1. MoZnInF6 (space group P312): HSE12s magnetic moment 0.3 Bohr magnetons per atom